Simulation summary

| compound | symmetry | case | theory | average DOS within approximately ±0.4 eV of the Fermi level [states/eV per atom] |
|---|---|---|---|---|
| AgInSe₂ | R-3m, no. 166 | Sn_In center, 1 of 7 replaced | AM05 | 0.304 |
| Ta4MoSe10 | Cm | Nb substituting for Ta (site 3 of 4), 1 in 12 | r2SCAN | 0.525 |